First-principles data

tetragonal vanadium dioxide (VO2) [I4/m, no. 87] by PBE+D2 => magnetization M 0.33 μB per atom
GeSb2S4 [I-4m2] by DFT (r2SCAN) => average volume per atom 23.1 Å^3/atom